First-principles data

With HSE06@PBE, we obtain for Al3PAs2 [P3m1] a theoretical band gap E_g of 2.06 eV.

With PBE, we obtain for the (001) surface of IrCoSi2 [P21] (4.6 Å film) (remark: doubtful: the k-mesh, or the interpolation on it, may be too coarse) a workfunction of 4.72 eV.

Calculations on the (0001) face of tin dioxide (SnO2) [#152] (10.4 Å thick film) with HSE06@PBE yield a theoretical band gap E_g of 3.38 eV. As measured, bulk SnO2 (tetragonal) has a band gap of 3.6 eV (bulk value).

With PBE, we obtain for Si3Ge [#115] an atomic volume of 21.3 Å^3/atom.